Simulation summary

| Compound | Space group | System | Method | Result |
|---|---|---|---|---|
| CsAuSnS3 | C2/m | (100) surface | r2SCAN+rVV10 | surface energy 0.19 J/m2 |
| Ba2Br6Cd | P21/c, no. 14 | - | r2SCAN+U ΔSCF, scaled to measurement | estimated energy of Ce³⁺'s lowest 4f-5d absorption 3.72 eV |
| CaV2O6 | C2/m | - | an optimally tuned hybrid | computed band gap 5.23 eV |
| GaSnSbO6 | P42nm | - | r2SCAN meta-GGA | net moment 0.00 μB/atom |